First-principles data

DFT-HSE06 gives a (11-20) film of BaCdOS (about 8 Å thick (on the ordered crystal's own axes)) a CBM depth below vacuum of 2.01 eV.
sX-LDA gives AcAt3(0001) surface in P6_3/m, #176 (film 7.4 angstroms in thickness) a CBM depth below vacuum of 3.72 eV.
DFT (LDA) predicts that the (100) surface of RbCaSb in P4/nmm (8.0 Å film) has a CBM depth below vacuum of 2.40 eV.
r2SCAN+rVV10 gives RbSr2TaO5(100) surface in Immm, #71 (film 8.0 angstroms in thickness) a CBM depth below vacuum of 0.88 eV.
DFT-HSE06 gives Cd4FeOSe4(100) surface in I-4, #82 (film 13.6 angstroms in thickness) (remark: doubtful) a CBM depth below vacuum of 5.23 eV.
r2SCAN+D3(BJ) predicts that the (001) surface of In2HfO5 in Cmcm (5.4 Å film) has a CBM depth below vacuum of 3.73 eV.
DFT (LDA) predicts that scandium orthoniobate(110) surface in C2/m, #12 (film 11.1 angstroms in thickness) has a CBM depth below vacuum of 3.86 eV.
DFT-HSE06 predicts that Ag2CdSiS3Te(010) surface in Cm, #8 (film 3.9 angstroms in thickness) has a CBM depth below vacuum of 3.37 eV.
DFT-PBEsol predicts that a freestanding sheet of ordered GaTe0.5S0.5 (remark: doubtful) has a CBM depth below vacuum of 3.88 eV.
DFT-r2SCAN predicts that GaAl3AsSb3(11-20) surface in P3m1, #156 (film 10.7 angstroms in thickness) has a CBM depth below vacuum of 3.92 eV.
HISS gives Sn3P4(11-20) surface in R-3m, #166 (film 8.2 angstroms in thickness) a CBM depth below vacuum of 4.69 eV.
DFT-HSE06 predicts that CsAu2F7(001) surface in C2/c, #15 (film 9.4 angstroms in thickness) has a CBM depth below vacuum of 5.07 eV.
DFT-r2SCAN gives InAl5As6(100) surface in C2, #5 (film 12.2 angstroms in thickness) a CBM depth below vacuum of 4.17 eV.
r2SCAN+D3(BJ) gives a sheet of Hf2S3Te in Pm (2 layers) (remark: doubtful) a CBM depth below vacuum of 4.96 eV.
PBEsol+D3(BJ) predicts that CdGaAsS(11-20) surface in R3m, #160 (film 16.2 angstroms in thickness) has a CBM depth below vacuum of 4.28 eV.
OFR2 predicts that the (100) surface of ZrTiO4 in P-421m (7.1 Å film) has a CBM depth below vacuum of 4.60 eV.
DFT-PBEsol predicts that the (100) surface of SrInN in P4/nmm (3.8 Å film) has a CBM depth below vacuum of 2.06 eV.
r2SCAN+D3(BJ) gives BeHg3S4(100) surface in I-42m, #121 (film 8.4 angstroms in thickness) a CBM depth below vacuum of 5.29 eV.
Experiment gives SiO2 (amorphous) an electron affinity of 0.9 eV (298 K). DFT-PBEsol gives the (100) surface of stishovite (SiO2) in P42/mnm (8.4 Å film) a CBM depth below vacuum of 3.95 eV.
DFT-HSE06 predicts that lead hafnium oxide(010) surface in P2_1/m, #11 (film 10.3 angstroms in thickness) has a CBM depth below vacuum of 1.92 eV.
DFT-HSE06 gives Cd4HgSe2Te3(010) surface in R3m, #160 (film 4.5 angstroms in thickness) a CBM depth below vacuum of 3.36 eV.
DFT-PBEsol predicts that LiLa2NbO6(010) surface in P2_1/c, #14 (film 11.5 angstroms in thickness) has a CBM depth below vacuum of 2.56 eV.
HSEsol gives the (001) surface of potassium tetrachloridoferrate(III) in P2_1/c, #14 (film 4.9 angstroms in thickness) a CBM depth below vacuum of 4.74 eV.
DFT-PBEsol gives 2H-barium nickel trioxide(11-20) surface (film 8.4 angstroms in thickness) a CBM depth below vacuum of 4.38 eV.